## Ti11Sb5 [I422]
DFT (r2SCAN) results
unscreened Drude plasma frequency ħω_p: 2.15 eV
minimum Drude plasma frequency over polarization directions: 1.55 eV
lowest-energy plasmon: 17.54 eV
Q_LSP (−ε′/ε″) at 633 nm: 0.10
solar absorptance of an opaque sample: 46 %
light transmittance τv of a 10 nm layer: 30 %

## tetragonal vanadium molybdenum germanide (V₂MoGe) [No. 131]
DFT (r2SCAN) results
unscreened Drude plasma frequency ħω_p: 2.41 eV
minimum Drude plasma frequency over polarization directions: 2.30 eV
lowest-energy plasmon: 20.90 eV
solar absorptance of an opaque sample: 38 %
light transmittance τv of a 10 nm layer: 13 %
hyperbolic bandwidth: 0.00 eV

## orthorhombic hafnium copper nitride (Hf₃CuN) [No. 63]
DFT (r2SCAN) results
unscreened Drude plasma frequency ħω_p: 3.40 eV
minimum Drude plasma frequency over polarization directions: 2.65 eV
lowest-energy plasmon: 16.13 eV
solar absorptance of an opaque sample: 47 %
light transmittance τv of a 10 nm layer: 27 %
hyperbolic bandwidth: 0.00 eV

## VIrB3 [Cmcm]
DFT (r2SCAN) results
unscreened Drude plasma frequency ħω_p: 3.70 eV
minimum Drude plasma frequency over polarization directions: 2.55 eV
lowest-energy plasmon: 23.25 eV
solar absorptance of an opaque sample: 44 %
light transmittance τv of a 10 nm layer: 22 %
hyperbolic bandwidth: 0.00 eV

## cubic ScCoPdGa intermetallic [No. 216]
DFT (r2SCAN) results
unscreened Drude plasma frequency ħω_p: 4.08 eV
lowest-energy plasmon: 14.26 eV
Q_LSP (−ε′/ε″) at 633 nm: 0.01
solar absorptance of an opaque sample: 45 %
light transmittance τv of a 10 nm layer: 28 %
mean interband ε″ (800–2500 nm): 27

## tetragonal ordered Hf₀.₅Ti₀.₅NiCuGa [No. 115]
DFT (r2SCAN) results
unscreened Drude plasma frequency ħω_p: 3.38 eV
minimum Drude plasma frequency over polarization directions: 3.24 eV
lowest-energy plasmon: 15.71 eV
solar absorptance of an opaque sample: 49 %
light transmittance τv of a 10 nm layer: 31 %
hyperbolic bandwidth: 0.00 eV

## Hf5Si3N [P63/mcm]
DFT (r2SCAN) results
unscreened Drude plasma frequency ħω_p: 2.85 eV
minimum Drude plasma frequency over polarization directions: 2.40 eV
lowest-energy plasmon: 19.25 eV
solar absorptance of an opaque sample: 49 %
light transmittance τv of a 10 nm layer: 25 %
hyperbolic bandwidth: 0.00 eV

## PtIn6Bi2 [P-62m]
r2SCAN+rVV10 results
unscreened Drude plasma frequency ħω_p: 5.07 eV
minimum Drude plasma frequency over polarization directions: 4.62 eV
lowest-energy plasmon: 12.17 eV
Q_LSP (−ε′/ε″) at 633 nm: 0.60
solar absorptance of an opaque sample: 26 %
light transmittance τv of a 10 nm layer: 14 %

## monoclinic zirconium palladium germanide (Zr₂PdGe₂) [No. 12]
DFT (r2SCAN) results
unscreened Drude plasma frequency ħω_p: 2.79 eV
minimum Drude plasma frequency over polarization directions: 2.47 eV
lowest-energy plasmon: 17.25 eV
solar absorptance of an opaque sample: 48 %
light transmittance τv of a 10 nm layer: 25 %
hyperbolic bandwidth: 0.00 eV

## orthorhombic barium nickel silicide (Ba₂NiSi₃) [No. 69]
DFT (r2SCAN) results
unscreened Drude plasma frequency ħω_p: 2.69 eV
minimum Drude plasma frequency over polarization directions: 1.33 eV
lowest-energy plasmon: 11.34 eV
solar absorptance of an opaque sample: 56 %
light transmittance τv of a 10 nm layer: 47 %
hyperbolic bandwidth: 0.00 eV

## cubic NbVMoRu intermetallic [No. 216]
DFT (r2SCAN) results
unscreened Drude plasma frequency ħω_p: 3.45 eV
lowest-energy plasmon: 10.89 eV
Q_LSP (−ε′/ε″) at 633 nm: 0.06
solar absorptance of an opaque sample: 33 %
light transmittance τv of a 10 nm layer: 12 %
mean interband ε″ (800–2500 nm): 75

## rhombohedral Ba₂Mg₃In intermetallic [No. 166]
DFT (r2SCAN) results
unscreened Drude plasma frequency ħω_p: 3.42 eV
minimum Drude plasma frequency over polarization directions: 3.25 eV
lowest-energy plasmon: 9.23 eV
Q_LSP (−ε′/ε″) at 633 nm: 0.49
solar absorptance of an opaque sample: 36 %
light transmittance τv of a 10 nm layer: 37 %

## rhombohedral Y₄TeS₂ [No. 166]
r2SCAN+rVV10 results
unscreened Drude plasma frequency ħω_p: 1.66 eV
minimum Drude plasma frequency over polarization directions: 1.06 eV
lowest-energy plasmon: 16.11 eV
Q_LSP (−ε′/ε″) at 633 nm: 0.12
solar absorptance of an opaque sample: 50 %
light transmittance τv of a 10 nm layer: 44 %

## Ca3Au3Zn8 [Immm]
DFT (r2SCAN) results
unscreened Drude plasma frequency ħω_p: 4.79 eV
minimum Drude plasma frequency over polarization directions: 4.48 eV
lowest-energy plasmon: 10.88 eV
Q_LSP (−ε′/ε″) at 633 nm: 0.84
solar absorptance of an opaque sample: 28 %
light transmittance τv of a 10 nm layer: 28 %

## rhombohedral CaPd₄AlSn₂ intermetallic [No. 166]
DFT (r2SCAN) results
unscreened Drude plasma frequency ħω_p: 6.12 eV
minimum Drude plasma frequency over polarization directions: 4.92 eV
lowest-energy plasmon: 12.28 eV
Q_LSP (−ε′/ε″) at 633 nm: 0.60
solar absorptance of an opaque sample: 34 %
light transmittance τv of a 10 nm layer: 42 %

## MgNi3B [Pm-3m]
DFT (r2SCAN) results
unscreened Drude plasma frequency ħω_p: 3.85 eV
lowest-energy plasmon: 16.25 eV
Q_LSP (−ε′/ε″) at 633 nm: 0.50
solar absorptance of an opaque sample: 41 %
light transmittance τv of a 10 nm layer: 33 %
mean interband ε″ (800–2500 nm): 35

## hexagonal scandium copper aluminum germanide (Sc₃CuAl₃Ge₂) [No. 189]
DFT (r2SCAN) results
unscreened Drude plasma frequency ħω_p: 3.52 eV
minimum Drude plasma frequency over polarization directions: 2.89 eV
lowest-energy plasmon: 16.01 eV
solar absorptance of an opaque sample: 45 %
light transmittance τv of a 10 nm layer: 20 %
hyperbolic bandwidth: 0.00 eV

## tetragonal LaMg₂PtIn intermetallic [No. 107]
DFT (r2SCAN) results
unscreened Drude plasma frequency ħω_p: 4.91 eV
minimum Drude plasma frequency over polarization directions: 3.62 eV
lowest-energy plasmon: 11.52 eV
Q_LSP (−ε′/ε″) at 633 nm: 0.55
solar absorptance of an opaque sample: 36 %
light transmittance τv of a 10 nm layer: 31 %

## BaMgInGe2 [I-4m2]
DFT (r2SCAN) results
unscreened Drude plasma frequency ħω_p: 4.05 eV
minimum Drude plasma frequency over polarization directions: 2.82 eV
lowest-energy plasmon: 11.55 eV
solar absorptance of an opaque sample: 49 %
light transmittance τv of a 10 nm layer: 21 %
hyperbolic bandwidth: 0.00 eV

## tetragonal hafnium platinum antimonide (Hf₂Pt₉Sb) [No. 123]
DFT (r2SCAN) results
unscreened Drude plasma frequency ħω_p: 2.20 eV
minimum Drude plasma frequency over polarization directions: 1.39 eV
lowest-energy plasmon: 13.54 eV
solar absorptance of an opaque sample: 45 %
light transmittance τv of a 10 nm layer: 13 %
hyperbolic bandwidth: 0.00 eV

## tetragonal Zr₆AgAl intermetallic [No. 139]
DFT (r2SCAN) results
unscreened Drude plasma frequency ħω_p: 3.79 eV
minimum Drude plasma frequency over polarization directions: 2.71 eV
lowest-energy plasmon: 15.87 eV
Q_LSP (−ε′/ε″) at 633 nm: 0.28
solar absorptance of an opaque sample: 40 %
light transmittance τv of a 10 nm layer: 26 %

## tetragonal ScZr₂Au intermetallic [No. 99]
DFT (r2SCAN) results
unscreened Drude plasma frequency ħω_p: 3.11 eV
minimum Drude plasma frequency over polarization directions: 2.84 eV
lowest-energy plasmon: 13.67 eV
Q_LSP (−ε′/ε″) at 633 nm: 0.47
solar absorptance of an opaque sample: 38 %
light transmittance τv of a 10 nm layer: 26 %

## orthorhombic Sc₃Ag intermetallic [No. 71]
DFT (r2SCAN) results
unscreened Drude plasma frequency ħω_p: 3.09 eV
minimum Drude plasma frequency over polarization directions: 2.50 eV
lowest-energy plasmon: 12.13 eV
Q_LSP (−ε′/ε″) at 633 nm: 0.10
solar absorptance of an opaque sample: 43 %
light transmittance τv of a 10 nm layer: 33 %

## Fe6CoAl [P4/mmm]
DFT (r2SCAN) results
unscreened Drude plasma frequency ħω_p: 5.51 eV
minimum Drude plasma frequency over polarization directions: 5.38 eV
lowest-energy plasmon: 16.74 eV
Q_LSP (−ε′/ε″) at 633 nm: 0.17
solar absorptance of an opaque sample: 37 %
light transmittance τv of a 10 nm layer: 24 %